Computed values

With r²SCAN+rVV10, we obtain for AgBiOSe in P4/nmm a crystallographic density Dx of 9.12 g/cm^3, a decomposition energy ΔEd (compound minus competing phases) of -9 meV per atom and an energy of cohesion of 3.57 eV per atom.
Calculations on a (010)-oriented surface of KSbO2 in C2/c with r²SCAN+rVV10 yield an electron affinity at the semilocal level of 1.95 eV and an ionisation energy I at the semilocal level of 4.11 eV.
Calculations on Dy5Ge3C in P63/mcm with r2SCAN yield a volume of 22 Å³ per atom.
Calculations on Y3GaO6 in Cmc21 with r²SCAN, Reuss's bound at 300 K yield a r2SCAN Reuss-averaged bulk modulus at 300 K of 142.8 GPa.
With HSE06, we obtain for WN2 in P6422 a computed smallest direct band-gap energy Eg,dir of 1.79 eV, a computed electronic band gap Eg with SOC included of 1.61 eV, a crystallographic density Dx of 5.68 g/cm^3 and a decomposition energy ΔEd (compound minus competing phases) of 227 meV per atom. In experiments on WN2 (phase not stated), the density is 7.7 g/cm³ (298 K).
With r2SCAN, we obtain for CaGa2Te4 in Cccm a heat of formation of -0.8 eV per atom.
Calculations on CaLaPt2 in Amm2 with r²SCAN, with faces that a learned potential relaxed and DFT didn't yield an energy of formation of a 5 nm nanocrystal based on surface slabs optimised with an ML potential instead of DFT of -0.934 eV per atom.
With HSE06, we obtain for ZrPtSn in F-43m a computed Eg of 1.3 eV.
Calculations on a (123)-oriented surface of Tl2Cu2SnTe4 in Ibam with r²SCAN+rVV10 yield a workfunction of 4.6 eV.
With r2SCAN, we obtain for HoMgCd in P-62m a heat of formation of -0.3 eV per atom.
With r²SCAN+rVV10, we obtain for a (01-13)-oriented surface of Mg2In2S5 in P3m1 a surface energy σ of 0.5 J m-2.
With DD-r²SCANH with spin-orbit coupling, we obtain for Ag2CdGeTeSe3 in P1 a lowest direct band-to-band transition energy minus band gap in DD-r2SCANH of 0.00 eV.
Calculations on Sc16PtCu32Ga15 in Im-3m with r2SCAN yield a bulk modulus B of 121 GPa.
With r2SCAN, we obtain for Ba3In2O5F2 in I4/mmm a heat of formation of -2.8 eV per atom.
With r2SCAN, we obtain for luzonite-type In0.25Ga0.75As a magnetic moment of 0.0 Bohr magnetons per atom.
With the study of adsorption in BEEF-vdW (on RPBE's structures), we obtain for a (11-21)-oriented surface of Hf3Ru3SnAs2 in P-62m a standard deviation of the oxygen adsorption energy over the BEEF-vdW ensemble of 0.20 eV.